Calculated properties

| compound | space group | system | method | remark | result |
|---|---|---|---|---|---|
| palladium silicide | P6̄2m, No. 189 | Pd vacancy migration, self-diffusion, element-rich limits from the pure elements or the onset of spontaneous vacancy formation, other compounds neglected | RPBE on r²SCAN geometries | the same calculation in r2SCAN missed its lab check; diffusion in real samples may be far faster | Pd-rich activation energy for diffusion via equilibrium vacancies 2.25 eV; Si-rich activation energy for diffusion via equilibrium vacancies 1.26 eV |
| cleavage of Si₃H₈* into SiH₃SiH₂SiH₂* and H* on CsCl-structured RuSi(110) with Ru/Si termination and 7.2 preadsorbed Cl per nm² | - | A = 0.97 nm² | harmonic transition-state theory on rev-vdW-DF2 | this method missed its lab check on clean surfaces' barriers; the barrier may be too high, as the path starts above the reactants' lowest state; the saddle has no imaginary mode on a rigid slab; the surface itself rearranges; the layer rearranges into a higher form than its reference, and a lower one may exist; any barrier to entering the layer is left out; the saddle is mainly another motion than the bond's breaking | log₁₀ of the reaction probability per gas-surface collision at 300 °C, without blocking by the layer 0.0 |
| SiGe (F-43m) with V on 6.25% of the Ge sites (1.5×10²¹ cm⁻³) | - | ordered alloy, periodic array of neutral dopants, at the undoped r2SCAN lattice, site symmetry -43m | r²SCAN | not checked against measurements | interatomic distance from V averaged over its first nearest neighbors (1NN) 2.440 Å; V displacement from the substitutional site 0.00 Å; M_tot per dopant 2.11 μB; ⟨dNN⟩ of the replaced atom in the pure host 2.402 Å |
| alpha-alumina | - | (Cl_O–Y_Al) defect complex, charge 0, spin 1/2, about C1 symmetry, nucleus: Cl with 3 Al at 2.12 to 2.24 Å and 1 Y at 2.44 Å, part of the defect, 2.44 Å from the atom with the most spin | HSE | this charge is never the stable one; the isotropic part lacks core polarization; in a test radical the isotropic part was over 25% off the all-electron value | isotropic part of the ³⁵Cl hyperfine interaction 10.8 MHz; axial part b of the chlorine-35 hyperfine interaction (where A∥ = a + 2b) -1.13 MHz |
| (001)-oriented Si with an otherwise H-saturated 2×1 surface reconstruction | - | reaction B(C2H5)2* → BH(C2H5)* + C2H4(g) (β-hydride elimination; the group's β H atom goes to the B atom that bore the alkyl) at the two atoms of one dimer (Si-B(C2H5)2 and Si-H), simulation cell of area 2.36 nm² | r²SCAN+rVV10 | its k-points omit Γ, so the gap may be too wide | highest occupied level of the slab relative to the vacuum level before the reaction -5.20 eV; slab ε_LUMO referenced to the vacuum level (before reaction) -3.23 eV; highest occupied orbital energy E_HOMO of the reacted slab (vacuum level at zero, any gaseous product desorbed) -5.28 eV; lowest unoccupied orbital energy of the slab on the vacuum scale after the step, once any gaseous product has left -3.31 eV |
| pre-reaction complex of the gas-phase protolysis In(CH₃)(NH₂)₂ + NH₃ → In(NH₂)₃ + CH₄ | - | singlet spin state | ωB97X-D3(BJ) | - | In–C separation for the bond that undergoes scission in the reaction 2.14 Å; In-C MBO (bond broken on reaction) 1.05; H–N separation for the bond that undergoes scission in the reaction 1.01 Å; H-N MBO (bond broken on reaction) 0.97; In-N bond distance (bond that forms during the reaction) 2.36 Å; bond order (Mayer) of the In–N bond formed on going from reactants to products 0.32 |
| 4H-silicon carbide | - | (C_Si–Cᵢ) defect complex, 4H polytype, charge +1, spin 1/2, on the quasi-cubic site of Si, about Cs symmetry, nucleus: C with 1 C at 1.47 Å and 3 Si at 1.92 to 2.04 Å, 2.41 Å from the atom with the most spin | DD-PBE0 on HSE06 geometries | - | isotropic HFCC for ¹³C 31.9 MHz; dipolar ¹³C hyperfine coupling constant T (A∥ = a_iso + 2T) 2.48 MHz; atomic spin population (Voronoi partitioning) 0.021 electrons |
| InGaZnO₄ (amorphous, low density, 4.75 g/cm³) | - | O atom (bonded to 1 Ga and 2 Zn; 3.12 Å from the defect) at two interstitial H from a split H2 (charge 0; as one H on metal and a hydroxyl; the metals nearest to either H are Zn at 1.6 Å, Ga at 2.5 Å, Zn at 2.5 Å, Ga at 3.2 Å and In at 3.7 Å) | HSE06 on r²SCAN geometries | such values missed their lab check; a learned potential made the glass | ¹⁷O quadrupolar coupling constant C_Q 3.92 MHz |
| N-substituted Si₃Ge (P-4m2, 0.521% of Si atoms replaced, dopant density 1.9×10²⁰ cm⁻³) | - | ordered alloy, periodic array of neutral dopants, site beside 4 Si, at the undoped r2SCAN lattice, a competing form, site symmetry -42m | r²SCAN | not checked against measurements | energy relative to the preferred form with site symmetry m 0.38 eV; interatomic distance from N averaged over its first nearest neighbors (1NN) 2.036 Å; N displacement from the substitutional site 0.00 Å |
| SiH2(NHtBu)2 adsorbed on W(110), with half a layer of O in threefold hollows (2×1) | - | molecular adsorption, coverage 0.59 nm⁻² | r²SCAN+rVV10 | at best metastable, as a reacted form is lower in r2SCAN+rVV10 | E_def(surface) 0.10 eV; adsorbate deformation energy 0.52 eV; interaction energy of the deformed adsorbate and surface -2.08 eV; nonlocal correlation contribution to the adsorption energy (dispersion) -0.86 eV |
| wurtzite aluminum nitride | - | point defect Cd_Al, charge 0, spin 1/2, about C3v symmetry, nucleus: Al with 4 N at 1.89 to 1.92 Å, 7.14 Å from the atom with the most spin | HSE | the isotropic part lacks core polarization | ²⁷Al isotropic hyperfine coupling constant 1.73 MHz; ²⁷Al anisotropic hyperfine constant b (A∥ = a + 2b) 0.47 MHz |
| platinum dialuminide | Fm3̄m, No. 225 | point defect Ir_Al | r²SCAN | not checked against measurements | heat of solution of iridium (references: bulk Ir and bulk Al) 1.72 eV |
| baddeleyite (zirconia) | - | (Sc_Zr–Sc_Zr) defect complex, charge -1, spin 1/2, about C1 symmetry, nucleus: Sc with 7 O at 2.06 to 2.35 Å, part of the defect, 2.19 Å from the atom with the most spin | PBEsol on HSE06 geometries | not checked against measurements; this charge is never the stable one | e²qQ/h of ⁴⁵Sc -10.4 MHz |
| wurtzite zinc oxide | P6₃mc, No. 186 | point defect Pt_Zn, zero charge, 2 unpaired electrons, Pt off-centred, [defect] = 1×10²⁰ /cm³ | r²SCAN + T-matrix and Boltzmann transport | this method missed its lab check; leaves out scattering by the defect's spin or reorientation; rough, as an atom is too loosely held to be harmonic | κ_lat perpendicular to c at 300 K 22.3 W m⁻¹ K⁻¹; κph(300 K) along c 24.6 W m⁻¹ K⁻¹ |
| wurtzite gallium nitride | P6₃mc, No. 186 | (Ca_Ga–Mg_Ga) defect complex, charge -1, spin 1/2, about Cs symmetry, nucleus: Ga with 4 N at 1.93 to 1.94 Å, 1.93 Å from the atom with the most spin, mean of 2 alike | HSE | the isotropic part lacks core polarization | isotropic hyperfine parameter a(⁶⁹Ga) -101 MHz; ⁶⁹Ga anisotropic hyperfine parameter b (A∥ = a + 2b) 0.95 MHz |
| tetragonal (P42/nmc) HfO2 with Tm on 12.5% of the cation sites and compensating vacancies on 3.12% of the O sites | - | stress-free, one quasi-random Hf28Tm4O62 cell | HSE06 on r²SCAN+rVV10 geometries | not checked against measurements; the tetragonal cell is distorted, and is tetragonal only on average; 4f levels left out | highest occupied energy level vs. that of the polar Pca2_1 polymorph, aligned on the anions -0.11 eV; conduction band edge relative to that of the polar Pca21 phase, with levels aligned at the anions 0.44 eV |
| subsurface interstitial O under the Si-terminated ZrSi2(021) surface | - | axes c < a < b, the most weakly bound atom of an adsorbed layer of 4.9 O atoms/nm² (3 per cell), with the others left on the surface, most stable site up to 2.58 Å deep | r²SCAN+rVV10 on rescaled rev-vdW-DF2 geometries | the same calculation in rev-vdW-DF2 missed its lab check on pure metals | energy relative to the O adatom 1.04 eV |
| SiO₂/GaN (polar faces) | - | added Si atom (bonded to 3 N at 1.88 to 1.93 Å; 0.6 Å into the GaN from the interface at the Ga face (0001) of GaN) at a Ga dangling bond (backed by three N) with Si in place of the Ga (charge 0; 0.6 Å into the GaN from the interface at the Ga face (0001) of GaN) in a stack | HSE | one small model of the interface | Si IAO charge (ground state) 0.72 e |
| h-BN | P63/mmc | Be on B's site next to C on N's site, at the measured lattice, charge +1, spin 1/2, about Cs symmetry, nucleus: N with 3 B at 1.44 to 1.45 Å, 2.48 Å from the atom with the most spin, mean of 2 alike | r²SCAN on HSE06 geometries | in a test radical the isotropic part was over 25% off the all-electron value | isotropic hyperfine parameter A_iso of ¹⁴N 4.06 MHz; dipolar hyperfine coupling T of ¹⁴N (A∥ = A_iso + 2T) 1.63 MHz |
| dimolybdenum nitride | I4₁/amd, No. 141 | point defect Crᵢ | RPBE on r²SCAN geometries | not checked against measurements; the host's order may not be its lowest; the perfect host can distort, which makes this less sure | dissolution energy of Cr, referenced to bulk Cr 4.35 eV |
| palladium | Fm3̄m, No. 225 | tensile loading in the [100] direction, uniaxial stress state | RPBE | not checked against measurements; in r2SCAN an instability sets in before the peak | critical engineering strain εc at peak tensile stress 35 % |
| boron arsenide | F4̄3m, No. 216 | brittle cleavage parallel to the (111) crystallographic plane, cleaved across a 2.07 Å interlayer gap, one face B-terminated and the other As-terminated, surface reconstruction in a 3.38 Å × 5.86 Å supercell | HSE06 on r²SCAN geometries | not checked against measurements; may depend on the slab's thickness | relaxed work of separation W_sep for the lowest-energy structure found with r2SCAN (both surfaces combined) 3.82 J/m2 |
| zincblende gallium arsenide | F4̄3m, No. 216 | point defect Sb_Ga, ground-state structure at each charge state q | r²SCAN | - | defect relaxation volume in charge state +1 at EF = E_VBM 18.9 Å3; relaxation volume for q = +1, EF at the CBM 36.6 Å3; biaxial strain coefficient of the formation energy ((001) plane, tensile strain positive) in charge state +1, Fermi energy at the valence-band maximum -98 meV/%; ∂E_form/∂ε for [110] uniaxial loading with free lateral relaxation, tensile strain positive, charge +1, Fermi energy at the VBM -48 meV/% |
| the second intermediate in the aqueous cleavage of the Si-As bond of SiF3-AsH2 (a cluster model of arsenic-doped silicon) by HF2⁻ | - | 3 further explicit waters, etchant at 1 mol/L, associative path; at this point: adduct | B3LYP-D4/C-PCM | - | Si–As distance to the leaving group 2.496 Å |